Simulation summary

Formula  Space group  Case  Theory  Surface energy [J/m2]
Hf3Pt  Pm-3n  (321) surface  r2SCAN  1.87
CaNiSi  Pnma  (1 0 1)-oriented surface, no spin  PBEsol  0.73